DFT results

Task: estimate the rev-vdW-DF2 result for Zr_Sc (5-fold site) in Sc8Ru2Al [No. 8] (1 in 24) (remark: doubtful: it includes the strain energy of another functional's geometry).
Answer: substitutional energy 0.43 eV

Q: What does HSE give for In2GaAs3 [Cmc21]?
A: The theoretical energy band gap is 0.53 eV.

Task: estimate the r2SCAN+D3(BJ)-ATM result for the (010) surface plane of Ag2CuAl4 [No. 44] (9.6 Å film) (remark: doubtful: the cell's symmetry or starting geometry may have kept it from a lower structure).
Answer: mean density of states in a window of roughly ±0.2 eV centred on EF 0.381 states/eV per atom

In experiments on SiS2 (Ibam), the formation enthalpy is -250.6 kJ/mol (298 K).
Task: estimate the r²SCAN result for tetragonal silicon disulfide [No. 122].
Answer: formation energy from the elements -0.76 eV per atom

Q: What does r²SCAN give for Au substituting for Fe in FeSi [Pm-3m] (1 in 16) (remark: doubtful)?
A: The mean density of states in a window of roughly ±0.4 eV centred on EF is 0.386 states/eV per atom, the degree of spin polarisation around EF is 21.47 %, the M_tot per cell is 1.806 μB and the max. atomic spin moment ms is 0.838 μB.

Experiment gives In2Te (phase not stated) a formation enthalpy of -19 kcal/mol, or -0.275 eV/atom (298 K).
Task: estimate the PET-MAD-S 1.6 (machine-learned potential) result for In2Te [No. 63].
Answer: formation energy from the elements -0.26 eV per atom

Q: What does r²SCAN give for Ru2IrRhCo [No. 15]?
A: The mean density of states in a window of roughly ±0.4 eV centred on EF is 1.016 states/eV per atom, the degree of spin polarisation around EF is -7.80 % and the max. atomic spin moment ms is 1.603 μB.

Task: estimate the PET-OMAD-S (machine-learned potential) result for v_Ta× (9-fold site) in Ta5B2P [No. 69] (32-atom cell, from the pure elements).
Answer: formation energy 3.71 eV

Q: What does DFT-LDA give for Pd_Ni in NiZnAs [No. 216] (1 in 8) (remark: doubtful: it includes the strain energy of another functional's geometry)?
A: The substitutional energy is 0.00 eV.

Task: estimate the LDA (VWN) result for Sn_Al (site 3 of 4) in GaAl2N2P [No. 1] (1 in 8).
Answer: theoretical energy separation between the highest filled and lowest empty states 0.000 eV

Task: estimate the DFT-LDA result for ordered Ta0.25Nb0.75Mo [No. 10].
Answer: mean density of states in a window of roughly ±0.4 eV centred on EF 0.685 states/eV per atom

Task: estimate the DFT-LDA result for ZrTi2Fe2Cu [I4mm].
Answer: reflectance (589 nm) 56.12 %, RI at 589 nm 3.774, extinction coefficient κ (λ = 589 nm) 3.407, RI at 193 nm 0.926 and extinction coefficient κ (λ = 193 nm) 2.314

Q: What does GGA-PBEsol give for SrBiBS4 [No. 12]?
A: The atomic volume is 22.2 Å3/atom.

Task: estimate the optPBE-vdW result for the (101) surface of Ti2Ru3Ga [P4/mmm] (11.5 Å film).
Answer: mean density of states in a window of roughly ±0.2 eV centred on EF 0.509 states/eV per atom

Task: estimate the LDA+U result for LaCrP2O8 [No. 147].
Answer: max. atomic spin moment ms 2.847 μB

Q: What does GGA-PBEsol give for Sr3MnNi2O9 [No. 164]?
A: The net magnetization is 0.11 μB/atom.

Task: estimate the r2SCAN+SOC result for Ni substituting for V in HfV2H4 [I41/a] (25% Ni).
Answer: mean density of states in a window of roughly ±0.4 eV centred on EF 0.433 states/eV per atom

Task: estimate the HSE result for the (100) surface plane of Y2ScIn2 [No. 127] (7.8 Å film).
Answer: vacuum work function 3.45 eV

Q: What does DFT-LDA give for the (110) surface of Nb2VMo [Fm-3m] (11.2 Å film)?
A: The vacuum work function is 4.79 eV.

Task: estimate the r2SCAN+rVV10 result for the (010) surface plane of strontium arsenide [No. 71] (6.0 Å film).
Answer: theoretical energy band gap 0.54 eV

Q: What does SG4 give for a (001) film of BaIrAs2 (about 11 Å thick (on the ordered crystal's own axes))?
A: The mean density of states in a window of roughly ±0.2 eV centred on EF is 0.564 states/eV per atom.

Task: estimate the WC result for Mg2HfGeO6 [No. 146] (remark: doubtful: it includes the strain energy of another functional's geometry).
Answer: formation energy referenced to the R-3 phases of MgGeO3 and MgHfO3 32.64 meV atom⁻¹

Q: What does GGA-PBEsol give for CaMg5Ga2 [No. 12]?
A: The atomic volume is 22.6 Å3/atom.

Q: What does r2SCAN+D3(BJ) give for scandium niobate [No. 15] (remark: doubtful)?
A: The hole eff. mass (directional harmonic avg.) is 2.490 mₑ.

Q: What does PET-MAD-S 1.6 (machine-learned potential) give for RaPo [Fm-3m]?
A: The atomic volume is 49.8 Å3/atom.

Q: What does GGA-PBEsol give for the (110) surface plane of ScHfZn2 [No. 225] (9.3 Å film)?
A: The mean density of states in a window of roughly ±0.2 eV centred on EF is 0.984 states/eV per atom.

Q: What does PET-OMAD-S (machine-learned potential) give for Ti_Bi× in Ti4CuBi2 [No. 15] (28-atom cell, from the pure elements)?
A: The formation energy is 1.53 eV.

Q: What does GGA-PBEsol give for ordered Na0.75Li0.25S [No. 21]?
A: The atomic volume is 26.1 Å3/atom.

Q: What does HSE give for the (110) surface plane of LaTa2Fe3 [No. 123] (10.7 Å film) (remark: doubtful)?
A: The vacuum work function is 3.49 eV.

Task: estimate the r2SCAN+rVV10 result for Sn_Sc× in Sc3CoAl3Sn2 [No. 157] (27-atom cell, from the pure elements).
Answer: formation energy 2.74 eV

Task: estimate the MACE-MPA-0 (machine-learned potential) result for the (101) surface plane of Co2Fe [No. 140] (8.6 Å film).
Answer: γ_surf 1.61 J/m²

Task: estimate the r2SCAN+SOC result for a Rb-for-K substitution in K3Ir2O6 [No. 148] (1-in-12 replacement) (remark: doubtful: it includes the strain energy of another functional's geometry).
Answer: substitutional energy 0.14 eV